DFT results

PBEsol predicts that ReTe₂(001) surface [Pa3̄, No. 205] (13.1 Å film) has an avg. NN distance r_NN of 2.638 angstrom, an extent of the slab's atomic coordinates along the surface normal of 11.30 angstrom and a shortest nearest-neighbor distance of 2.613 angstrom.
PBE gives the (111) surface of L12 PdCu3 [Pm-3m] (6.4 Å film) an avg. NN distance r_NN of 2.591 angstrom, an extent of the slab's atomic coordinates along the surface normal of 4.291 angstrom and a shortest nearest-neighbor distance of 2.575 angstrom.
PBE predicts that PdAg₃(100) surface [I4/mmm, No. 139] (10.3 Å film) has an avg. NN distance r_NN of 2.841 angstrom, an extent of the slab's atomic coordinates along the surface normal of 8.253 angstrom and a shortest nearest-neighbor distance of 2.801 angstrom.
PBE gives ZrSi₂(001) surface [Cmcm, No. 63] (5.5 Å film) an avg. NN distance r_NN of 2.542 angstrom, an extent of the slab's atomic coordinates along the surface normal of 3.856 angstrom and a shortest nearest-neighbor distance of 2.372 angstrom.
PBE gives Al₂NP(112̄0) surface [P3m1, No. 156] (3.5 Å film) an avg. NN distance r_NN of 1.918 angstrom, an extent of the slab's atomic coordinates along the surface normal of 2.773 angstrom and a shortest nearest-neighbor distance of 1.785 angstrom.
PBE gives Fe₂PtNi(110) surface [Pmmm, No. 47] (8.6 Å film) an avg. NN distance r_NN of 2.514 angstrom, an extent of the slab's atomic coordinates along the surface normal of 6.477 angstrom and a shortest nearest-neighbor distance of 2.469 angstrom.
PBEsol predicts that a (111) film of SrBi₃ (about 12 Å thick, with Tl for the outermost Bi) has an avg. NN distance r_NN of 3.364 angstrom, a separation of the outermost nuclei along the surface normal of 8.793 angstrom and a separation between a replacement atom and the closest atom in the rest of the thin film of 3.335 angstrom.
PBEsol gives the (10-10) surface of MoN [P63/mmc] (9.8 Å film) an avg. NN distance r_NN of 2.109 angstrom, an extent of the slab's atomic coordinates along the surface normal of 8.727 angstrom and a shortest nearest-neighbor distance of 2.076 angstrom.
PBEsol gives ferroelectric orthorhombic HfO₂(100) surface (7.8 Å film) an avg. NN distance r_NN of 1.987 angstrom, an extent of the slab's atomic coordinates along the surface normal of 7.281 angstrom and a shortest nearest-neighbor distance of 1.955 angstrom.
PBEsol predicts that AlCo(112̄0) surface [P6̄m2, No. 187] (4.1 Å film) has an avg. NN distance r_NN of 2.356 angstrom, an extent of the slab's atomic coordinates along the surface normal of 2.835 angstrom and a shortest nearest-neighbor distance of 2.270 angstrom.
PBE gives hexagonal close-packed Pt(112̄0) surface (5.5 Å film) an avg. NN distance r_NN of 2.548 angstrom, an extent of the slab's atomic coordinates along the surface normal of 3.728 angstrom and a shortest nearest-neighbor distance of 2.548 angstrom.
PBEsol gives a (110) film of MnCoPtNi (about 8 Å thick (on the ordered crystal's own axes), with W for the outermost Mn) an avg. NN distance r_NN of 2.446 angstrom, a separation of the outermost nuclei along the surface normal of 6.487 angstrom and a separation between a replacement atom and the closest atom in the rest of the thin film of 2.376 angstrom.
PBE+D3(BJ) gives a sheet of HgSnSe3 [P3m1] (2 layers) an avg. NN distance r_NN of 2.722 angstrom, a separation of the outermost nuclei along the surface normal of 15.86 angstrom and an average layer-to-layer distance of 9.296 angstrom.
PBE predicts that Al₄As₃Sb(010) surface [Cm, No. 8] (8.3 Å film) has an avg. NN distance r_NN of 2.487 angstrom, an extent of the slab's atomic coordinates along the surface normal of 7.186 angstrom and a shortest nearest-neighbor distance of 2.448 angstrom.
PBEsol gives a sheet of Ta₃Te₄S₂ an avg. NN distance r_NN of 2.590 angstrom, a separation of the outermost nuclei along the surface normal of 3.804 angstrom, a lattice parameter a of 6.048 angstrom, a lattice constant b of 10.47 angstrom, a mean S–neighbor distance (3 nearest neighbors) of 2.442 angstrom and a mean Te–neighbor distance (3 nearest neighbors) of 2.791 angstrom.
PBEsol gives Co₂AsI(112̄0) surface [P6̄m2, No. 187] (5.4 Å film) an avg. NN distance r_NN of 2.326 angstrom, an extent of the slab's atomic coordinates along the surface normal of 6.495 angstrom and a shortest nearest-neighbor distance of 2.278 angstrom.
PBE gives fcc Co(111) surface (10.2 Å film) an avg. NN distance r_NN of 2.448 angstrom, an extent of the slab's atomic coordinates along the surface normal of 8.056 angstrom and a shortest nearest-neighbor distance of 2.439 angstrom.
PBE+D3(BJ) gives a sheet of γ-GaSe [R3m, No. 160] (2 layers) an avg. NN distance r_NN of 2.468 angstrom, a separation of the outermost nuclei along the surface normal of 12.79 angstrom and an average layer-to-layer distance of 7.962 angstrom.
PBEsol gives CsSrBr₃(100) surface [Pnma, No. 62] (8.4 Å film) an avg. NN distance r_NN of 3.034 angstrom, an extent of the slab's atomic coordinates along the surface normal of 7.129 angstrom and a shortest nearest-neighbor distance of 2.873 angstrom.
PBE predicts that MgGeN₂(112̄0) surface [P3m1, No. 156] (8.1 Å film) has an avg. NN distance r_NN of 1.872 angstrom, an extent of the slab's atomic coordinates along the surface normal of 6.927 angstrom and a shortest nearest-neighbor distance of 1.741 angstrom.
PBEsol gives hexagonal close-packed Al(101̄1) surface (10.9 Å film) an avg. NN distance r_NN of 2.828 angstrom, an extent of the slab's atomic coordinates along the surface normal of 9.018 angstrom and a shortest nearest-neighbor distance of 2.821 angstrom.
PBEsol gives MgSiN₂(101̄0) surface [R3̄m, No. 166] (5.7 Å film) an avg. NN distance r_NN of 1.884 angstrom, an extent of the slab's atomic coordinates along the surface normal of 5.511 angstrom and a shortest nearest-neighbor distance of 1.728 angstrom.
r2SCAN predicts that rock-salt SnSe(110) surface [Fm3̄m, No. 225] (12.6 Å film) has an avg. NN distance r_NN of 2.776 angstrom, an extent of the slab's atomic coordinates along the surface normal of 11.16 angstrom and a shortest nearest-neighbor distance of 2.771 angstrom.
PBE predicts that HfIrSi₂(100) surface [Pmn2₁, No. 31] (8.1 Å film) has an avg. NN distance r_NN of 2.497 angstrom, an extent of the slab's atomic coordinates along the surface normal of 6.449 angstrom and a shortest nearest-neighbor distance of 2.322 angstrom.